DFT results

* CsMn2P2 (space group I4/mmm), neutral P vacancy, 25-atom cell, from the pure elements: r²SCAN (remark: doubtful: it includes the strain energy of another functional's geometry) formation energy 2.86 eV
* GaAl5P4Sb2 (space group P1), Ge substituting for Sb (next to 4 Al), 1 in 4: PBEsol+D3 (remark: doubtful: it includes the strain energy of another functional's geometry) substitution energy 0.33 eV
* cesium dichloroiodide (space group R-3m, no. 166), (11-20) surface plane, 15.0 Å slab: LDA theoretical smallest direct gap 2.182 eV
* Cu3AlIn2O6 (space group C2/m), (010) surface, 9.5 Å film: r²SCAN theoretical band gap 0.50 eV
* AgHF2 (space group R-3m), neutral F vacancy, 52-atom cell: PBE0 theoretical gap between filled and empty levels 1.805 eV, net spin moment of the cell 1 μB, largest spin moment on one atom 0.132 μB
* Zn2SSe (space group P3m1, no. 156), phosphorus at the selenium position (P_Se) (site 3 of 3), 16.7% P doping: AM05 (remark: doubtful) net spin moment of the cell 0.105 μB, largest spin moment on one atom 0.053 μB
* HfZrSe2Te2 (space group Pm), sheet, 2 layers: PBE+D3(BJ) cleavage energy 0.49 J/m2
* MgB2Si2 (space group P21/c, no. 14), neutral magnesium vacancy (V_Mg), relative to the pure elements, supercell of 30 atoms: GGA-PBE (remark: doubtful: it includes the strain energy of another functional's geometry) formation energy 1.96 eV
* Pb5CdTe6 (lead cadmium telluride) (space group C2/m, no. 12): MACE-MPA-0 (machine-learned potential) volume 34.2 Å³/atom
* W2SnMoS8 (space group Pmm2): GGA-PBE (remark: doubtful: it includes the strain energy of another functional's geometry) energy of mixing from WMoS4 and WSnS4 in the P-6m2 structure 92.15 meV/atom
* GeSi7 (space group R3, no. 146), arsenic at the germanium position (As_Ge), 1 of 4 replaced: GGA-PBE substitution energy 0.12 eV
* TiTa3C4 (titanium tantalum carbide) (space group Pmmm, no. 47), niobium at the tantalum position (Nb_Ta) (site 2 of 2), 1 of 12 replaced: GGA-PBE density of states within about 0.4 eV of the Fermi level 0.311 states/eV per atom
* B3N2P (space group P3m1, no. 156), oxygen at the nitrogen position (O_N) (site 1 of 2), 12.5% O doping: GGA-PBEsol density of states within about 0.4 eV of the Fermi level 0.058 states/eV per atom
* indium bismuthide, (100) slab, ca. 12 Å thick, outermost bismuth exchanged for phosphorus: GGA-PBEsol work function 4.29 eV
* Mo2W2S5Te3 (space group Cm, no. 8): PBE+D3(BJ) hole mass (harmonic mean over directions) 1.207 m_e
* α-SnO (space group P4/nmm), Cu substituting for Sn, 1 in 16: r²SCAN density of states within about 0.4 eV of the Fermi level 0.082 states/eV per atom, spin polarisation near the Fermi level -50.80 %, net spin moment of the cell 0.969 μB, largest spin moment on one atom 0.618 μB